DFT results

Q: What does PBEsol ΔSCF on r2SCAN+rVV10 geometries give for a C atom (bonded to 3 H and C) of intact adsorbed BuNH2 on OH-terminated anatase TiO2(001) (4.7 terminal OH nm⁻²) (0.78 nm⁻² coverage) (remark: the real surface's full reconstruction is left out; at best metastable, as a reacted form is lower)?
A: The C 1s binding energy (referenced to the vacuum level of the adsorbate-free surface, calibrated to one measured line) is 290.20 eV.

Q: What does RPBE ΔSCF on r2SCAN+rVV10 geometries give for a C atom (in a molecule with no bond to the surface; bonded to 3 H and C) of intact adsorbed Si(nPr)Cl3 on bare Cu(111) (coverage 1.14 per nm²) (remark: its lab check passed, but had no case like this; at best metastable, as a reacted form is lower)?
A: The BE(C 1s) relative to the Fermi edge with single-line experimental calibration is 284.56 eV.

Task: estimate the HSE06 ΔSCF on r2SCAN+rVV10 geometries result for a C atom (in a molecule with no bond to the surface; bonded to 3 H and C; one of 3 alike) of intact adsorbed NEt3 on (2×1)-reconstructed Si(100) surface with one Si–OH and one Si–H per dimer, all Si–OH on the same side of the row (0.85 nm⁻² coverage) (remark: the surface is metastable, as it has a lower form).
Answer: C 1s binding energy (referenced to the vacuum level of the adsorbate-free surface, calibrated to one measured line) 289.74 eV

Task: estimate the PBEsol ΔSCF on r2SCAN+rVV10 geometries result for a C atom (bonded to 3 H and C; one of 2 alike) of intact adsorbed acetone on monoclinic ZrO2(-111) hydroxylated to 4.5 bridged OH groups/nm² (0.75 nm⁻² coverage) (remark: its lab check passed, but had no case like this; a bond of the surface opens).
Answer: C 1s binding energy (referenced to the vacuum level of the adsorbate-free surface, calibrated to one measured line) 289.60 eV

Q: What does PBEsol ΔSCF on r2SCAN+rVV10 geometries give for a C atom (in C4F5; bonded to 2 C and F) of reacted hexafluorobutadiene (split into C4F5 (on Hf and O) and F (on Hf)) on fluorinated monoclinic HfO2(001), with 7.6 bridging F per nm² (coverage 0.95 per nm²) (remark: its lab check passed, but had no case like this; one of several forms of this termination; the surface is metastable, as it has a lower form; other products may be lower)?
A: The C 1s binding energy (referenced to the vacuum level of the adsorbate-free surface, calibrated to one measured line) is 293.19 eV.

Q: What does r2SCAN ΔSCF on r2SCAN+rVV10 geometries give for a C atom (in C11H20O2; bonded to 4 C; C-C 1.52 to 1.54 Å) of reacted 2,2,6,6-tetramethyl-3,5-heptanedione (enol) (inserted into a surface Si-N bond) on amorphous Si3N4 (NH2: 4.3 nm⁻², NH: 4.3 nm⁻²) (0.43 nm⁻² coverage) (remark: its lab check passed, but had no case like this; one small patch, and a learned potential made the glass; the surface is metastable, as it has a lower form; other products may be lower)?
A: The C 1s binding energy (referenced to the vacuum level of the adsorbate-free surface, calibrated to one measured line) is 289.71 eV.

Task: estimate the r2SCAN ΔSCF on r2SCAN+rVV10 geometries result for a C atom (bonded to 3 H and Si; one of 3 alike) of intact adsorbed SiMe3(OH) on clean Rh(111) surface (1.01 nm⁻² coverage) (remark: its lab check passed, but had no case like this).
Answer: BE(C 1s) relative to the Fermi edge with single-line experimental calibration 283.93 eV

Task: estimate the r2SCAN ΔSCF on r2SCAN+rVV10 geometries result for a C atom (in C7H19N2Sn; bonded to 3 H and C; one of 2 alike) of the adsorbed product of the step O-H* + Sn(iPr)(NMe2)3 → O-Sn(iPr)(NMe2)2* + HNMe2 on hydroxylated wurtzite ZnO(0001) with a bridging OH density of 5.6 × 10¹⁴ cm⁻² (0.92 nm⁻² coverage) (remark: its lab check passed, but had no case like this; the slab has an unscreened polarization field; the slab's own field lowers the top's lines by roughly 0.2 eV against the substrate's; the product may have lower forms).
Answer: C 1s binding energy (referenced to the vacuum level of the adsorbate-free surface, calibrated to one measured line) 288.90 eV

Task: estimate the r2SCAN ΔSCF on r2SCAN+rVV10 geometries result for a C atom (bonded to 3 H and C) of intact adsorbed EtOH on clean α-Al2O3(1-102) (0.82 nm⁻² coverage).
Answer: C 1s binding energy (referenced to the vacuum level of the adsorbate-free surface, calibrated to one measured line) 290.56 eV

Task: estimate the r2SCAN ΔSCF on r2SCAN+rVV10 geometries result for a C atom (in C5H9N2, which has no bond to the surface; bonded to 3 H and N; C-N 1.46 Å) of reacted 1,3-dimethylimidazol-2-ylidene (turned into C5H9N2 (with H from the slab, with no bond to the surface)) on amorphous SiO2 terminated with 2.1 OSiMe3 and 2.1 OH per nm² (0.69 nm⁻² coverage) (remark: its lab check passed, but had no case like this; one small patch, and a learned potential made the glass; the surface is metastable, as it has a lower form; other products may be lower).
Answer: C 1s binding energy (referenced to the vacuum level of the adsorbate-free surface, calibrated to one measured line) 291.76 eV

Task: estimate the RPBE ΔSCF on r2SCAN+rVV10 geometries result for a C atom (bonded to H and 2 C, and to Ta of the surface; C-C 1.47 to 1.57 Å, C-surface Ta 2.28 Å) of intact adsorbed MgCp2 on clean (100) facet of the cubic polymorph of TaN (distorted structure) (0.65 nm⁻² coverage) (remark: its lab check passed, but had no case like this; the thin slab distorts; the surface is metastable, as it has a lower form; partly dissociated, with a bond stretched by over 18%; the slab is probably too thin, so it may be 0.4 eV off).
Answer: BE(C 1s) relative to the Fermi edge with single-line experimental calibration 283.99 eV

Q: What does PBEsol ΔSCF on r2SCAN+rVV10 geometries give for a C atom (bonded to H and 2 C, and to Ru of the surface; C-C 1.44 to 1.48 Å, C-surface Ru 2.17 Å; one of 2 alike) of intact adsorbed Mo(C6H6)2 on bare Ru(0001) (coverage 0.99 per nm²) (remark: its lab check passed, but had no case like this; partly dissociated, with a bond stretched by over 18%; at best metastable, as a reacted form is lower)?
A: The BE(C 1s) relative to the Fermi edge with single-line experimental calibration is 283.95 eV.